Calculated properties

Crystal, Symmetry, System, Functional, Remark, Result
PbB2GeO6, R-3, -, MACE-MPA-0 (machine-learned potential), -, elastic constant C44 40.14 GPa; Poisson's ratio (Hill average) 0.304; longitudinal speed of sound in a polycrystal 5.745 km/s; transverse speed of sound in a polycrystal 3.050 km/s; elastic Debye temperature 451.3 K
SrIrCuZn, "R3m, #160", -, HSE, -, bulk modulus 67 GPa
Rb4OCl2, I4/mmm, -, DFT-LDA, -, volume 31 Å³/atom
PbSi₆C₇, "R3m, #160", -, r²SCAN, -, density 4.811 g/cm³; mean distance to the nearest neighbour 1.898 Å; lattice constant a 3.164 Å; lattice constant c 54.93 Å; mean distance from the Pb site to its 4 nearest neighbours 2.164 Å
InSbO₃, "R3m, #160", external pressure of 6 GPa, HSE, -, calculated band gap 4.6 eV
Zr₂N₂S, "P3̄m1, #164", -, r²SCAN, -, formation energy -2.0 eV/atom
Ba₂Mn₂FeCoP₄, "C222, #21", -, r²SCAN, -, longest distance from Co to its first shell of neighbours 2.209 Å
BaZnGe, P63/mmc, on the lattice of CaZnGe, BEEF-vdW, -, density of states within about 0.2 eV of the Fermi level 0.152 states/eV per atom
AgCu₇, "Fm3̄m, #225", -, r²SCAN, -, lattice constant a 7.316 Å; density 9.375 g/cm³; mean distance to the nearest neighbour 2.587 Å
BaAs3, C2/m, -, r²SCAN, -, shortest distance from Ba to its first shell of neighbours 3.277 Å; longest distance from Ba to its first shell of neighbours 3.785 Å
Mn₃Pb, "Pm3̄m, #221", -, AM05, not the ground state; doubtful: it includes the strain energy of another functional's geometry, formation energy 0.8 eV/atom
chalcopyrite ZnGeSb₂, -, -, PET-OMAD-S (machine-learned potential), -, lowest optical phonon at the zone centre (negative if imaginary) 50.45 cm⁻¹
HfV₃S₃Se₅, "P3m1, #156", -, r2SCAN+D3(BJ), -, formation energy -1.1 eV/atom
Sc₂Cd, "P6₃/mmc, #194", -, SevenNet-l3i5 (machine-learned potential), -, lowest optical phonon at the zone centre (negative if imaginary) 50.85 cm⁻¹
BaCaZn2Ge2, P-3m1, -, MACE-MPA-0 (machine-learned potential), -, lowest optical phonon at the zone centre (negative if imaginary) 50.99 cm⁻¹
HfCo₂ZnGe₂, "P3̄m1, #164", -, vdW-DF2, -, formation energy -0.1 eV/atom
BaZnOSe, "P3m1, #156", constrained to the BaZnOTe lattice, GGA-PBEsol, without LO-TO splitting, highest zone-center phonon frequency 491 cm-1
Ba₄SeTe₃, "Cmmm, #65", -0.8% isotropic strain within the (001) plane, GGA-PBEsol, -, volume 40 Å³/atom
MgCaGe2P4, I-4, -, r2SCAN+SOC, -, mean electron effective mass 0.27 m_e
Mg₂ZnC₃N₆, "C2/m, #12", external pressure of 16 GPa, PET-MAD-S 1.6 (machine-learned potential), -, lowest optical phonon at the zone centre (negative if imaginary) 152.3 cm⁻¹
hexagonal WSi₂, -, under uniaxial strain of +0.5% in the [11̄00] direction, sX-LDA, -, calculated smallest direct gap 0.899 eV
Na₂AgBr₃, "Immm, #71", -, GGA-PBEsol, -, calculated smallest direct gap 2.441 eV
Na₄RaP₂, "R3̄m, #166", under uniaxial strain of -2% in the [11̄00] direction, PET-MAD-S 1.6+D3(BJ) (machine-learned potential), -, lowest optical phonon at the zone centre (negative if imaginary) 41.70 cm⁻¹
ScAlN₂, "P4̄m2, #115", -2% isotropic strain within the (001) plane, GW (G0W0 from HSE06), "doubtful: the pseudopotential, basis or grid may have caused an error", calculated band gap 3.8 eV